{"formula": "TmCrO3", "sg": "Pnma", "case": "at 300 K", "xc": "r²SCAN+U", "frequency at which the normalised accumulated lattice thermal conductivity for 100 nm crystallites reaches 50% [1/cm]": 78, "frequency at which the normalised accumulated lattice thermal conductivity for 100 nm crystallites reaches 90% [1/cm]": 308}
{"formula": "BaSrMgBi2", "sg": "Cmc21, No. 36", "case": "at T = 300 K", "xc": "r²SCAN+rVV10", "frequency at which the normalised accumulated lattice thermal conductivity for 100 nm crystallites reaches 50% [1/cm]": 39, "frequency at which the normalised accumulated lattice thermal conductivity for 100 nm crystallites reaches 90% [1/cm]": 80}
{"formula": "Cu2HfTe3", "sg": "C2/m, No. 12", "case": "at T = 300 K", "xc": "r2SCAN meta-GGA", "frequency at which the normalised accumulated lattice thermal conductivity for 100 nm crystallites reaches 50% [1/cm]": 38, "frequency at which the normalised accumulated lattice thermal conductivity for 100 nm crystallites reaches 90% [1/cm]": 73}
{"formula": "BAsO3", "sg": "P21/c, No. 14", "case": "at T = 300 K", "xc": "r²SCAN+rVV10", "frequency at which the normalised accumulated lattice thermal conductivity for 100 nm crystallites reaches 50% [1/cm]": 53, "frequency at which the normalised accumulated lattice thermal conductivity for 100 nm crystallites reaches 90% [1/cm]": 318}
{"formula": "SrMnPF", "sg": "P4/nmm, No. 129", "case": "at T = 600 K", "xc": "r2SCAN meta-GGA", "frequency at which the normalised accumulated lattice thermal conductivity for 100 nm crystallites reaches 50% [1/cm]": 83, "frequency at which the normalised accumulated lattice thermal conductivity for 100 nm crystallites reaches 90% [1/cm]": 173}
{"formula": "ScVCo2Sb2", "sg": "Pmn21", "case": "at 300 K", "xc": "r2SCAN meta-GGA", "frequency at which the normalised accumulated lattice thermal conductivity for 100 nm crystallites reaches 50% [1/cm]": 86, "frequency at which the normalised accumulated lattice thermal conductivity for 100 nm crystallites reaches 90% [1/cm]": 176}
{"formula": "MnAlIrO6", "sg": "P-31c, No. 163", "case": "at T = 300 K", "xc": "r²SCAN+U", "frequency at which the normalised accumulated lattice thermal conductivity for 100 nm crystallites reaches 50% [1/cm]": 105, "frequency at which the normalised accumulated lattice thermal conductivity for 100 nm crystallites reaches 90% [1/cm]": 304}
{"formula": "Y2CS", "sg": "R-3m, No. 166", "case": "at T = 300 K", "xc": "r2SCAN meta-GGA", "frequency at which the normalised accumulated lattice thermal conductivity for 100 nm crystallites reaches 50% [1/cm]": 122, "frequency at which the normalised accumulated lattice thermal conductivity for 100 nm crystallites reaches 90% [1/cm]": 239}
{"formula": "BiScIn2O6", "sg": "R3, No. 146", "case": "at T = 600 K", "xc": "r2SCAN meta-GGA", "frequency at which the normalised accumulated lattice thermal conductivity for 100 nm crystallites reaches 50% [1/cm]": 51, "frequency at which the normalised accumulated lattice thermal conductivity for 100 nm crystallites reaches 90% [1/cm]": 206}
{"formula": "Ca5Si2N6", "sg": "C2/c, No. 15", "case": "at T = 300 K", "xc": "r2SCAN meta-GGA", "frequency at which the normalised accumulated lattice thermal conductivity for 100 nm crystallites reaches 50% [1/cm]": 127, "frequency at which the normalised accumulated lattice thermal conductivity for 100 nm crystallites reaches 90% [1/cm]": 411}
{"formula": "FePS", "sg": "Pmn21, No. 31", "case": "at T = 300 K", "xc": "r2SCAN meta-GGA", "frequency at which the normalised accumulated lattice thermal conductivity for 100 nm crystallites reaches 50% [1/cm]": 184, "frequency at which the normalised accumulated lattice thermal conductivity for 100 nm crystallites reaches 90% [1/cm]": 299}
{"formula": "BiPdSbO6", "sg": "P312, No. 149", "case": "at T = 300 K", "xc": "r2SCAN meta-GGA", "frequency at which the normalised accumulated lattice thermal conductivity for 100 nm crystallites reaches 50% [1/cm]": 84, "frequency at which the normalised accumulated lattice thermal conductivity for 100 nm crystallites reaches 90% [1/cm]": 264}